Simulation summary

crystal; symmetry; system; functional; result
Ge5Si9C2; Pmm2; As substituting for Ge (next to 1 C), 1 in 20; r2SCAN+SOC; DOS within ~0.4 eV of EF 0.090 states/eV per atom
HfZrCN; #99; -; r2SCAN meta-GGA; DOS within ~0.4 eV of EF 0.227 states/eV per atom
Pt-Al compound Pt3Al; #140; W substituting for Pt (site 1 of 2), 4.17% W-doped; HSE06 hybrid DFT; DOS within ~0.4 eV of EF 0.362 states/eV per atom
hafnium iron germanide HfFeGe; #129; neutral Ge vacancy, 24-atom host supercell; r2SCAN meta-GGA; "DOS within ~0.4 eV of EF 0.580 states/eV per atom; spin polarization around the Fermi energy -37.37 %; M_tot per cell 17.32 μ_B; largest single-site spin moment (m_max) 2.517 μ_B"
Mn-Zn-Ga compound Mn2Zn5Ga; #55; neutral Mn vacancy, 32-atom host supercell; r2SCAN meta-GGA; "DOS within ~0.4 eV of EF 0.389 states/eV per atom; spin polarization around the Fermi energy -32.96 %; M_tot per cell 22.09 μ_B; largest single-site spin moment (m_max) 3.587 μ_B"
Y5Si3; I4/mcm; neutral N interstitial, 32-atom cell; r2SCAN meta-GGA; DOS within ~0.4 eV of EF 0.892 states/eV per atom
ZrTiTeSe2S; P2/m; -; r2SCAN+rVV10; DOS within ~0.4 eV of EF 0.265 states/eV per atom
ZrTiAs2TeSe; #44; -; N12; DOS within ~0.4 eV of EF 0.242 states/eV per atom
Rh-Bi compound RhBi4; #12; neutral Rh vacancy, 30-atom host supercell; r2SCAN meta-GGA; DOS within ~0.4 eV of EF 0.517 states/eV per atom
ordered W2.5Mo0.5Al; #115; -; optB86b-vdW; DOS within ~0.4 eV of EF 0.406 states/eV per atom
Ni6Sn7Bi; Pm; -; r2SCAN meta-GGA; DOS within ~0.4 eV of EF 0.417 states/eV per atom
La-Pt-Cu compound LaPtCu4; #216; neutral Pt vacancy, 24-atom host supercell; r2SCAN+SOC; DOS within ~0.4 eV of EF 0.466 states/eV per atom
Sc6Sb2As3Te; #12; -; DFT (PBEsol); DOS within ~0.4 eV of EF 0.297 states/eV per atom
barium iridium oxide Ba2Ir3O9; #197; N substituting for O (site 1 of 2), substituted fraction x = 1/18; r2SCAN meta-GGA; DOS within ~0.4 eV of EF 0.521 states/eV per atom
barium strontium bismuth fluoride BaSrBiF2; #107; neutral Ba vacancy, 25-atom host supercell; r2SCAN meta-GGA; DOS within ~0.4 eV of EF 0.178 states/eV per atom
In2AlSb3; Pmmn; neutral Al interstitial, 24-atom cell; DFT-LDA; DOS within ~0.4 eV of EF 0.377 states/eV per atom
Nb-Mo-Co-Al compound NbMoCoAl9; #149; Ag substituting for Al (site 3 of 4), substituted fraction x = 1/27; HSE03; DOS within ~0.4 eV of EF 0.502 states/eV per atom
La4Sb3O4; #5; neutral La vacancy (site 2 of 3), 33-atom host supercell; HSE12s; DOS within ~0.4 eV of EF 0.235 states/eV per atom
cubic antiperovskite Ni3ZnN; -; O substituting for N, substituted fraction x = 1/8; r2SCAN meta-GGA; DOS within ~0.4 eV of EF 0.661 states/eV per atom
Pt2Ni5Al7; P2/m; -; TPSS; DOS within ~0.4 eV of EF 0.397 states/eV per atom
barium gold oxide BaAuO2; #194; -; TM; DOS within ~0.4 eV of EF 1.107 states/eV per atom
Mg-In compound Mg8In; #139; neutral N in an interstitial position, 27-atom host supercell; HSE06 hybrid DFT; DOS within ~0.4 eV of EF 0.352 states/eV per atom
Nb-Ru-Ni-Al compound Nb2Ru3Ni3Al4; #1; neutral Ru-on-Ni antisite defect (site 2 of 3), 36-atom host supercell; r2SCAN+rVV10; DOS within ~0.4 eV of EF 0.493 states/eV per atom
platinum silicide Pt2Si; #157; Ru substituting for Pt (11-fold site), substituted fraction x = 1/18; HSE06 hybrid DFT; DOS within ~0.4 eV of EF 0.195 states/eV per atom